DFT results

[HSE06 on r2SCAN geometries] a-InGaZnO4 model prepared by cooling at 3 K/ps, Zn atom (bonded to 4 O; 3.35 Å from the defect) at an O vacancy holding one H (charge +1; as H on metal; the missing O was bonded to 2 In and 1 Zn; nearest metals Zn at 2.1 Å, In at 2.1 Å, In at 2.1 Å, Ga at 3.0 Å and Zn at 3.5 Å) (remark: such values missed their lab check; a learned potential made the glass): electric quadrupole interaction constant C_Q(⁶⁷Zn) = -24.0 MHz
[LDA] anatase TiO2 with 2 Al for Ti and 1 O vacancy in 8 formula units, lowest arrangement found, (101) film at 0% biaxial strain, space group P-1, the ideal anatase cell's axes (remark: not checked against measurements; the anatase cell is partly reconstructed; for one orientation of the dopants; its symmetry isn't settled): unit-cell edge length a = 3.392 Å, lattice parameter b = 3.578 Å, unit cell parameter c = 10.212 Å, V/f.u. = 30.12 Å3, maximum lattice angle deviation from 90° = 13.0 °
[HSE06] Ti-doped wurtzite Al0.75Sc0.25N with Ti on 12.5% of cation sites and charge-compensating vacancies on 4.17% of cation sites, zero stress, one Al28Sc12Ti6N48 special quasirandom structure (SQS) (remark: not checked against measurements): unit-cell edge length a = 3.301 Å, c lattice parameter = 4.771 Å
[RPBE//rev-vdW-DF2] the reaction cyclo[CH(SiI)CHCHCHCH]* → cyclo[CH(Si)CHCHCHCH]* + I* on Si-terminated hexagonal MoSi2(10-11): transition-state energy relative to the adsorbed reactant = 0.46 eV
[r2SCAN + Boltzmann transport with a constant mean free path] rhombohedral Ba2N (dibarium nitride) (R-3m, no. 166), after r2SCAN structural relaxation (remark: this method missed its lab check; without dispersion, so weakly bound layers or chains may lie too far apart; so anisotropic that a polycrystal's value can lie far from the mean): normal Hall coefficient at 295 K (low field along a, negative for n-type conduction) = -17.5 ×10⁻¹⁰ m³/C, ordinary Hall coefficient R0 in the low-field limit (T = 295 K, H ∥ c, negative for electrons) = -3.11 ×10⁻¹⁰ m³/C, low-field ordinary Hall constant at 295 K, averaged over field directions (positive if hole-like) = -12.7 ×10⁻¹⁰ m³/C
[r2SCAN on HSE06 geometries] diamond cubic silicon (Fd-3m, no. 227), S(Si)–C(i) pair, charge +1, spin 1/2, about Cs symmetry, nucleus: Si with 1 S at 2.26 Å and 3 Si at 2.32 to 2.38 Å, 3.25 Å from the atom with the most spin, mean of 2 alike (remark: the isotropic part lacks core polarization): isotropic part of the ²⁹Si hyperfine tensor = -26.8 MHz, ²⁹Si anisotropic hyperfine parameter b (with A∥ = a + 2b) = -4.50 MHz
[HSE06-D3(BJ)//r2SCAN+rVV10] bare monoclinic HfO2(001), etch step NF3(g) → F (on 2 Hf) + NF2 (on 1 Hf) (NF3 breaking its N-F bond), 1.06 nm² cell (remark: not checked against measurements; the surface is metastable, as it has a lower form): Ea from the adsorbed state = 0.43 eV, transition-state energy vs. reactants at infinite separation = 0.21 eV, backward reaction barrier = 1.36 eV, maximum energy climb along the reaction path, from any state to a later one = 0.43 eV
[PBE0-D3(BJ)//ωB97X-D3(BJ)] gaseous SF5Cl, name: chloropentafluorosulfur (remark: this method's mean absolute error is over its lab check's limit): AEA = 2.69 eV
[RPBE-D3//r2SCAN+rVV10] atomic H adsorbed on chlorinated rutile TiO2(110), with 2.6 terminal Cl and 2.6 bridging Cl per nm², surface coverage 0.87 /nm² (remark: not checked against measurements; a self-trapped state could be lower; the gap nearly closes, so it's sensitive to the cell and method; depends on the slab's thickness): Ead (negative values indicate attraction to the surface) = -2.68 eV, adsorption energy relative to ½ H2 = -0.40 eV
[PBEsol ΔSCF on HSE06 geometries] a-HfO2/a-InGaZn4O7 stack, added F atom (bonded to 1 Ga at 1.91 Å and 1 Hf at 2.12 Å with an angle of 145°; 0.3 Å into the amorphous InGaZn4O7 from the interface) at an O vacancy with added F (charge +1; 0.3 Å into the amorphous InGaZn4O7 from the interface) in a stack (remark: atoms' shifts narrowly missed their lab check; one small model of the interface): F 1s core-level binding energy referenced to the a-InGaZn4O7 VBM (calibrated against one experimental line) = 684.33 eV
[PW6B95-D3(BJ)//ωB97X-D3(BJ)] reactant complex of the gas-phase reaction HfCp2Cl2 + SiH(OSiH3)3 → HfHCp2Cl + SiCl(OSiH3)3, singlet; second reactant: a molecular model of a hydride; surface modeled: silica (remark: not checked against measurements): ΔH_298 with respect to the isolated reactants = -33.8 kJ/mol
[r2SCAN+rVV10] atomic F adsorbed on bare NiAl(110), coverage 1.08 per nm²: adsorption-induced deformation energy of the surface = 0.18 eV, adsorbate-slab interaction energy, excluding deformation energies = -4.84 eV, change in nonlocal dispersion energy on adsorption = -0.04 eV, change in zero-point vibrational energy on adsorption = 0.05 eV, ω_max of the adsorbate (harmonic) = 751 cm⁻¹
[LDA] Ba-substituted perovskite SrTiO3 (3 Ba on Sr sites per 4 formula units), lowest arrangement found, (001) film clamped to the lattice of SrMoO3, space group Pm, pseudocubic axes a ≤ b, single domain at 0 K and fixed strain (remark: the same calculation in r2SCAN+rVV10 missed its lab check; functionals disagree over twofold along one direction; for one orientation of the dopants; the cell is polar, so this may be a frozen ferroelectric's response; omits the quantum motion that keeps real SrTiO3 non-polar): isotropic average of the static dielectric tensor = 146, static out-of-plane permittivity = 105, static dielectric tensor component εaa = 167, static permittivity εb = 167, c-axis static κ = 105
[r2SCAN] an extra In atom in amorphous SiO2 with one OH group to six Si, charge +1, mean over cells (remark: the glass is a bond-switching model): Bader charge of In at the transition state of migration = 0.91 e, total magnetisation at the diffusion saddle point = 0 μB, In nearest-neighbor distance at the top of the migration barrier = 2.49 Å, strain energy of the amorphous host at the migration saddle point = 0.61 eV
[RPBE//rev-vdW-DF2] the reaction SiHSiH* → 2 SiH* on Ru(10-15) (remark: not checked against measurements; an adsorbate has partly split): surface reaction energy ΔE, each adsorbate in its own cell = -0.11 eV
[ωB97M-V//r2SCAN+rVV10] a-Al2O3 with a surface OH coverage of 7.2 per nm², reaction C3H4F3S* + H* → CF3C2H4SH at a full inhibitor layer of CF3C2H4SH (bound by CF3C2H4SH + OH* → C3H4SF3* + H2O; 2.7 per nm²), 1.11 nm² surface unit cell (remark: r2SCAN+rVV10 missed its lab check on layers' densities and losses; one patch of a glass that a learned potential made; the slab has a lower form): barrier height = 0.36 eV, E_rxn, adsorbed final state = 0.22 eV, ΔEr (gaseous product desorbed) = 1.14 eV, ΔE_des (gaseous product) = 0.92 eV
[scalar-relativistic r2SCAN] isolated neutral Xe–Ta diatomic system, most stable electronic state found, plus sign indicates excess positive charge on the Ta side: μ(R = 1.5 Å) = -0.26 D, μ(R = 1.6 Å) = -0.36 D, μ(R = 1.8 Å) = -0.31 D, μ(R = 2 Å) = -0.70 D, μ(R = 2.2 Å) = -1.15 D, μ(R = 2.4 Å) = -1.53 D
[DD-PBE0] an O vacancy in amorphous In-Ga-Zn oxide (In:Ga:Zn = 4:1:1), 174-atom sample no. 6, Fermi level at the conduction band minimum, against ½O2 (remark: a learned potential made the glass; not checked against measurements): formation plus migration energy for long-range diffusion, from the lowest-energy site, charge state +2 = 3.21 eV
[r2SCAN] a-In–Ga–Zn–O with cation ratio In:Ga:Zn = 1:3:2, Ga atom (neighbours O at 1.82, 1.83, 1.87 and 1.88 Å; nearest metal Ga at 2.91 Å; 4.63 Å from the defect) at an O vacancy (charge +1; the missing O was bonded to 3 Ga; nearest metals Ga at 1.9 Å, Ga at 1.9 Å, Ga at 2.1 Å, Ga at 3.5 Å and Ga at 3.6 Å) (remark: not checked against measurements; a learned potential made the glass; this method's Ga and In couplings were 30 to 70% too small in two measured radicals; the isotropic part lacks core polarization; this form is never the stable one in HSE06): ⁶⁹Ga isotropic hyperfine coupling constant = 63.9 MHz, smallest-magnitude principal component of the ⁶⁹Ga HFC tensor = 62.0 MHz, principal value of A(⁶⁹Ga) with the second-largest magnitude = 62.1 MHz, ⁶⁹Ga HFC tensor principal value of greatest magnitude = 67.6 MHz
[HSE06-D3//r2SCAN+rVV10] pyridine adsorbed on bare InP(110), adsorbed as the whole molecule, 0.68 per square nanometre (remark: the same calculation in r2SCAN+rVV10 missed its lab check): Ead (negative values indicate attraction to the surface) = -1.36 eV
[RPBE//rev-vdW-DF2] conversion of adsorbed RhCl(PF3)2 and adsorbed AlCl2 into adsorbed Rh(PF3)2 and adsorbed AlCl3 on Al/Rh-terminated RhAl(110) (remark: this method puts whole depositions too far uphill): surface reaction energy ΔE, each adsorbate in its own cell = -0.72 eV
[scalar-relativistic ωB97M-V] isolated neutral Al–Ni diatomic system, zero of energy at infinitely separated atoms, lowest electronic state obtained (remark: not checked against measurements): interatomic potential energy U(r) at r = 0.5 Å = 719.5 eV, interatomic potential energy U(r) at r = 0.6 Å = 413.6 eV, interatomic potential energy U(r) at r = 0.7 Å = 249.2 eV, interatomic potential energy U(r) at r = 0.8 Å = 148.1 eV, interatomic potential energy U(r) at r = 0.9 Å = 87.54 eV, interatomic potential energy U(r) at r = 1 Å = 52.20 eV
[PBEsol] P21/c ZrO2 with 3.12% of the cations replaced by Si, zero stress, one Zr31SiO64 special quasirandom structure (SQS) (remark: not checked against measurements): energy relative to the polar orthorhombic Pca2_1 phase = -49.8 meV per formula unit
[RPBE ΔSCF on r2SCAN+rVV10 geometries] pristine Rh(111), surface Rh atom (bonded to 9 Rh, and to Br of the adsorbate; level with the adsorbate-free surface's top heavy atom; one of 8 alike) beside reacted SiBr4 (split into BrSi (on Rh) and 3 × Br (on Rh)), at a coverage of 1.01/nm² (remark: its lab check passed, but had no case like this; other products may be lower): Rh 3d5/2 XPS peak position on a Fermi-referenced binding-energy scale calibrated with one measured line = 306.89 eV, Rh 3d5/2 chemical shift referenced to the substrate's own Rh 3d5/2 line = -0.33 eV
[ωB97M(2)//PBE0-D3(BJ)] gas-phase reaction Cr(C2Me2)(CO)5 → Cr(C2Me2)(CO)4 + CO, C2Me2: 2-butyne (remark: this method missed its lab check): ΔH_diss(298 K) of the bond = 75.4 kJ/mol
[r2SCAN + Boltzmann transport with a constant relaxation time] orthorhombic Y3Ge5, r²SCAN meta-GGA geometry, axes labelled b, c, a from longest to shortest (remark: this method missed its lab check on Hall coefficients for a constant mean free path; a component's sign depends on the scattering that is assumed; so anisotropic that a polycrystal's value can lie far from the mean): normal Hall coefficient at 295 K (low field along a, negative for n-type conduction) = 1.31 ×10⁻¹⁰ m³/C, initial slope dρ_H/dB of the ordinary Hall resistivity for B ∥ b at 295 K (negative if electron-like) = -0.637 ×10⁻¹⁰ m³/C, ordinary Hall coefficient R0 in the low-field limit (T = 295 K, H ∥ c, negative for electrons) = 9.14 ×10⁻¹⁰ m³/C, low-field ordinary Hall constant at 295 K, averaged over field directions (positive if hole-like) = 3.27 ×10⁻¹⁰ m³/C
[transition-state theory on PBE0-D3(BJ) with Lindemann falloff] gas-phase reaction Si2H6 → SiH3SiH + H2 (remark: the same calculation in ωB97M-V missed its lab check on main-group rates; the saddle lies below the separated products): base-10 logarithm of the reaction rate constant in s⁻¹ at 300 °C in N2 at 100 Pa = -5.6
[optB86b-vdW] parallel bilayer InSe with AbbA BccB stacking, at 1 GPa vertical pressure, sites listed from the bottom up, capitals for anions (remark: not checked against measurements; sensitive to the choice of valence shells): d_int (distance between the layers' facing atomic planes) = 2.841 Å
[r2SCAN+rVV10] lanthanum-doped wurtzite Al0.67Sc0.33N (16.7% of cation sites), (0001) film, biaxial strain ε = 0%, one quasi-random cation arrangement in an Al24Sc16La8N48 cell (remark: not checked against measurements): unit-cell edge length a = 3.417 Å, c lattice parameter = 5.159 Å
[PBE0-D3(BJ)//ωB97X-D3(BJ)] gas-phase dissociation SeHMe → SeH + CH3 (remark: not checked against measurements): BDE(0 K) = 2.64 eV
[r2SCAN] Ti5Si3 (P63/mcm), Al migration by the interstitial mechanism: μ(Al) in the lowest-energy state = 0.0 μB, ΔV_rel (ground state) = 16.6 Å3, minimum Al-Ti distance in the ground state = 2.65 Å, minimum Al-Si distance in the ground state = 2.92 Å
[r2SCAN-D4/SMD//B3LYP-D4] the aqueous cleavage of the Si-O bond of Si(OSiH3)F2-OSiH3 (a cluster model of SiO2) by HF, 3 further explicit waters, etchant at 1 mol/L, associative path (remark: this method missed its lab check): ΔG‡(25 °C, largest rise from reactants or any earlier minimum) = 43.1 kJ/mol, log10 k (Eyring, per bond, k in s⁻¹, 25 °C, 1 M etchant) = 5.2